Computed values

DFT (r2SCAN) gives Ca$_{3}$P$_{2}$ [C2/m] a ΔH$_{f}$ of -1.33 eV atom⁻¹. Measurements on Ca3P2 (phase not stated) find a formation enthalpy of -506.5 kJ/mol (298 K, relative to white phosphorus).

DFT-PBEsol predicts that Bi$_{2}$Rh [P31m] has a ΔH$_{f}$ of -0.17 eV atom⁻¹.

HSE06+D3 predicts that Al$_{2}$CdS$_{3}$Se [Pnma] has a ΔH$_{f}$ of -0.99 eV atom⁻¹.

DFT (r2SCAN) predicts that K2ZrO2(O2) [Pbcn] has a ΔH$_{f}$ of -2.33 eV atom⁻¹.